First-principles data

orthorhombic dimolybdenum carbide, substitutional silicon on the carbon site (SiC), 12.5% Si-doped by BEEF-vdW -> density of states within about 0.4 eV of the Fermi energy 0.635 states/eV per atom
LaAu2GaSi (P4/nmm) by r2SCAN+D3(BJ) -> formation energy -0.76 eV/atom
HfZrTiN₃ (P6̄m2), substitutional oxygen on the nitrogen site (ON) (next to 3 Hf, 2 N and 3 Ti), 1 out of 24 by MACE-MPA-0 (machine-learned potential) -> ΔE_sub -1.85 eV
La₂RuIrP₂O₂ (P4̄m2), neutral oxygen monovacancy (VO) (site 2 of 2), pure-element reservoirs, 32-atom supercell by PBEsol -> defect formation enthalpy ΔHf 5.37 eV
Mg₂YSnN (P4/mmm), neutral tin on the yttrium site (SnY), 30-atom simulation cell by PBEsol -> density of states within about 0.4 eV of the Fermi energy 0.158 states/eV per atom
Ag3Cu2 (P4/nmm), (101) surface, 8.4 Å film by r²SCAN -> nearest-neighbor distance averaged over all atoms 2.632 Å, z_max − z_min of the slab's atomic positions 8.050 Å, minimum atomic pair distance r_min 2.407 Å
CdSnSeTe (R3m), two-dimensional crystal, 4-layer by rev-vdW-DF2 (remark: doubtful) -> work function 4.71 eV
Hf₂Fe₂Zn (P4/mbm), neutral zinc monovacancy (VZn), 30-atom simulation cell by r²SCAN -> density of states within about 0.4 eV of the Fermi energy 0.800 states/eV per atom, spin polarization P close to the Fermi level -9.72 %, net magnetic moment of the simulation cell (spin only) 20.51 Bohr magnetons, max. atomic spin moment ms 2.298 Bohr magnetons
TaNb₄Cu₄Si₄ (I4/m), neutral niobium monovacancy (VNb), 26-atom simulation cell by HSE12s -> density of states within about 0.4 eV of the Fermi energy 0.313 states/eV per atom
FePt₂Au (P4/mmm) by PBEsol (remark: without LO-TO splitting) -> top zone-centre optical mode 261 cm⁻¹
ScSiTe₃ (P3̄1m), two-dimensional crystal, 1 ML by HSE06+D3 -> nearest-neighbor distance averaged over all atoms 2.553 Å, z_max − z_min of the atomic positions 3.730 Å, a 6.999 Å
Zr₂AlC (112̄0) surface (R3̄m), 6.6 Å slab by MACE-MPA-0 (machine-learned potential) -> surface energy 2.03 J/m²
Cu₂Zn₃ (010) surface (Fdd2), 9.2 Å slab by BEEF-vdW -> work function 4.58 eV
ZrPt3Se5Te3 (P3m1), S substituting for Se (site 5 of 5), 1 in 15 by LDA (remark: doubtful: it includes the strain energy of another functional's geometry) -> ΔE_sub -0.51 eV
PdIn₄ (001) surface (P4/nbm), 5.8 Å slab by r²SCAN -> density of states within about 0.2 eV of the Fermi energy 0.546 states/eV per atom
CsTl₂NbTe₄ (001) surface (I4̄2m), 4.5 Å slab by PBEsol -> theoretical lowest direct band-gap energy E_dir 1.951 eV
Cu₂Ge₃O₈ (100) surface (C2/m), 4.8 Å slab by PBEsol (remark: not the ground state) -> surface energy 0.52 J/m²
B4PAs2Sb (R3m), (11-20) surface, 3.4 Å film by HSE06 -> CBM depth below vacuum 3.89 eV
Nb2MoNi (P4/mmm) by r2SCAN+rVV10 -> formation energy -0.08 eV/atom
face-centered cubic nickel, substitutional antimony impurity (SbNi), 1 out of 27 by r²SCAN -> a 3.514 Å, average distance from the impurity site to the 12 nearest atoms 2.536 Å, ΔV/V (per-atom volumes) 3.329 %
Be₂CdSe₃ (010) surface (Fdd2), 5.8 Å slab by PBEsol -> surface energy 0.47 J/m²
TiWRh₃Co₃ (P4̄m2), neutral tungsten on the cobalt site (WCo) (next to 2 Co, 6 Rh, 2 Ti and 2 W), 32-atom simulation cell by PBEsol -> density of states within about 0.4 eV of the Fermi energy 0.828 states/eV per atom
BaSbGaS₄ (P2₁/m), substitutional bromine on the sulfur site (BrS) (site 1 of 3), 1 out of 16 by mTASK (remark: doubtful) -> net magnetic moment of the simulation cell (spin only) 1 Bohr magnetons
AcZn₂PN₄ (I4̄2m), substitutional carbon on the nitrogen site (CN), 1 out of 16 by MACE-MPA-0 (machine-learned potential) -> ΔE_sub 2.64 eV